PBE+D3(BJ) gives an atomically thin sheet of 2H-lead iodide (2-layer) an effective mass of electrons of 0.26 m_e. DFT (PBEsol) gives SiC2O6 in #21 (remark: doubtful) an effective mass of electrons of 0.62 m_e. DFT (PBEsol) predicts that Mg4TeSSe2 in #121 has an effective mass of electrons of 0.20 m_e. DFT (PBE) predicts that CdZn5Te3Se3 in #8 has an effective mass of electrons of 0.10 m_e. DFT (PBEsol) predicts that Hf2ZrTiO8 in #21 has an effective mass of electrons of 0.84 m_e. DFT (PBEsol) predicts that Mg3As2 (magnesium arsenide) in #224 has an effective mass of electrons of 0.08 m_e. WC gives BaSr2Si6N2O12 in P-3 an effective mass of electrons of 0.46 m_e. DFT (PBEsol) predicts that In2Ga2AlP2As3 in #8 has an effective mass of electrons of 0.05 m_e. DFT (PBEsol) predicts that YAl4N5 in #71 has an effective mass of electrons of 0.44 m_e. TASK predicts that Mg2Zn2S3Se in #25 has an effective mass of electrons of 0.28 m_e. PBE+D3(BJ) predicts that SnGeSi6O16 in C2/m has an effective mass of electrons of 0.40 m_e. DFT-LDA gives PbZnSeTe in #160 an effective mass of electrons of 0.27 m_e.